Simulation summary

(100)-oriented Pd$_4$Cu$_3$In$_2$ surface (C2/m), 8.0 Å film
functional: DFT-HSE06
remark: doubtful: it includes the strain energy of another functional's geometry
surface energy: 1.37 J/m²

(010)-oriented Mg$_3$Pd$_3$Ga$_2$ surface (Cmcm), 9.9 Å film
functional: DFT-HSE06
density of states within about 0.2 eV of the Fermi level: 0.289 states/eV per atom

Ti$_4$Fe$_3$Pd (P4/mmm), neutral iron monovacancy ($\mathrm{V_{Fe}}$) (site 1 of 3), 32-atom cell
functional: DFT-r2SCAN
remark: doubtful
density of states within about 0.4 eV of the Fermi level: 0.724 states/eV per atom
spin polarisation near the Fermi level: -8.47 %
net spin moment of the cell: 3.35 μB
largest spin moment on one atom: 2.020 μB

(110)-oriented Y$_2$PtAg surface (P4/mmm), 9.9 Å film
functional: DFT-HSE06
remark: doubtful
density of states within about 0.2 eV of the Fermi level: 0.603 states/eV per atom

Mg2InAl3O8 (C2/m)
functional: DFT-r2SCAN
lattice constant a: 10.09 Å
lattice constant b: 5.774 Å
lattice constant c: 5.926 Å

magnesium nitride (Mg$_3$N$_2$) (R$\bar{3}$c), (11$\bar{2}$0) surface, 8.1 Å film
functional: PBEsol+D3(BJ)
ionization potential: 3.01 eV

CaGe2, (11-20) film, about 10 Å thick
functional: DFT-PBEsol
theoretical band gap: 0.00 eV

YFeB (P4/nmm), neutral boron monovacancy ($\mathrm{V_{B}}$), 24-atom cell, from the pure elements
functional: DFT-PBEsol
defect formation energy: 2.40 eV

TaW$_4$N$_5$ (P$\bar{6}$m2), neutral tantalum monovacancy ($\mathrm{V_{Ta}}$), 40-atom cell
functional: r2SCAN+SOC
density of states within about 0.4 eV of the Fermi level: 0.409 states/eV per atom

MgZr2 (C2/m)
functional: r2SCAN+SOC
density of states within about 0.2 eV of the Fermi level: 0.532 states/eV per atom
mean Fermi velocity: 4.269 10⁵ m/s

Li3TaO4 (Pmn21)
functional: DFT-PBEsol
bulk modulus: 44 GPa

SnAt$_2$ (P6$_3$mc), two-dimensional crystal, 2 layers
functional: DFT-r2SCAN
electron affinity: 3.80 eV

(11$\bar{2}$0)-oriented HfNbCSn surface (P$\bar{3}$m1), 4.9 Å film
functional: DFT-HSE06
theoretical band gap: 0.00 eV

Ta2Al3 (Fdd2), (100) surface, 6.8 Å film
functional: r2SCAN+SOC
density of states within about 0.2 eV of the Fermi level: 0.473 states/eV per atom

MgPd3Cu2 (P-3m1), (10-10) surface, 3.7 Å film
functional: DFT-PBEsol
remark: doubtful: the k-mesh, or the interpolation on it, may be too coarse
work function: 4.85 eV

Sc$_3$CoAu$_2$ (P4/mmm), substitutional zirconium on the scandium site ($\mathrm{Zr_{Sc}}$) (13-fold site), 1 in 12
functional: DFT-HSE06
density of states within about 0.4 eV of the Fermi level: 0.476 states/eV per atom
spin polarisation near the Fermi level: 7.41 %
largest spin moment on one atom: 1.764 μB

Ba$_2$WInO$_6$ (Fm$\bar{3}$m), substitutional cesium on the barium site ($\mathrm{Cs_{Ba}}$), 1 in 8
functional: BLYP
density of states within about 0.4 eV of the Fermi level: 0.548 states/eV per atom

ordered Al$_{0.5}$Ga$_{0.5}$GeS$_3$ (P312)
functional: HSE06+D3
median energy of the optical transitions: 6.840 eV
energy of mixing from AlGeS3 and GaGeS3 in the P-31m structure: 0.570 meV/atom

TiCrP$_8$ (C2)
functional: MACE-MPA-0 (machine-learned potential)
volume: 15.7 Å³ per atom

HfZrVS$_6$, substitutional tantalum on the vanadium site ($\mathrm{Ta_{V}}$) in a sheet, 1 in 4
functional: PBEsol+DMFT
largest lasting moment of a d shell in the paramagnet: 1.357 μB
largest instantaneous moment of a d shell: 2.010 μB

HfSnPtS$_6$, two-dimensional crystal
functional: HSE12
electron affinity: 4.56 eV

(111)-oriented PuRh$_3$ surface (Pm$\bar{3}$m), 6.8 Å film
functional: DFT-r2SCAN
remark: doubtful
surface energy: 1.86 J/m²

Te$_2$As$_2$Se, neutral antisite arsenic on the selenium sublattice ($\mathrm{As_{Se}}$) in a sheet, 60-atom cell, from the pure elements
functional: PET-OMAD-S (machine-learned potential)
defect formation energy: 0.75 eV

MgGa5 (C2/m), (110) surface, 11.0 Å film
functional: DFT-PBEsol
mean distance to the nearest neighbour: 2.752 Å
distance between the film's outermost nuclei: 9.399 Å
shortest distance between two atoms: 2.716 Å

Cd2OSe (Cmc21), (110) surface, 10.8 Å film
functional: DFT (LDA)
remark: doubtful: it includes the strain energy of another functional's geometry
surface energy: 0.65 J/m²

SnGeSiO$_6$ (P312), neutral lithium at an interstitial site ($\mathrm{Li_{i}}$), 27-atom cell, from the pure elements
functional: DFT-r2SCAN
defect formation energy: 0.00 eV

(100)-oriented NbZnGa surface (P4/nmm), 7.3 Å film
functional: optB88-vdW
work function: 4.25 eV

WRh5 (P-62m), (10-10) surface, 4.1 Å film
functional: DFT-PBEsol
work function: 4.53 eV

HfGa2-type TiAl$_2$, substitutional germanium on the aluminum site ($\mathrm{Ge_{Al}}$) (next to 6 Al and 6 Ti), 1 in 16
functional: DFT-r2SCAN
density of states within about 0.4 eV of the Fermi level: 0.438 states/eV per atom

Nb$_2$CrPt$_9$ (P4/mmm), neutral niobium monovacancy ($\mathrm{V_{Nb}}$), 24-atom cell
functional: optPBE-vdW
density of states within about 0.4 eV of the Fermi level: 0.826 states/eV per atom
spin polarisation near the Fermi level: 34.98 %
net spin moment of the cell: 6.251 μB
largest spin moment on one atom: 3.171 μB

(001)-oriented LaFeSi$_2$ surface (Cmcm), 10.0 Å film
functional: rVV10
theoretical band gap: 0.00 eV

(11$\bar{2}$0)-oriented La$_3$GeS$_2$ surface (P$\bar{3}$m1), 6.4 Å film
functional: DFT-PBEsol
surface energy: 1.16 J/m²